DFT results

crystal, symmetry, case, functional, result
wurtzite-derived Zn₃MoN₄, -, "(001) biaxial strain, ε_∥ = -3%, ε_⊥ = 0", DFT (r2SCAN), static dielectric constant 12.6
Cs₂PtCl₂Br₂, No. 25, (001) in-plane biaxial strain of -3%, DFT (r2SCAN), volume 38.3 Å³ per atom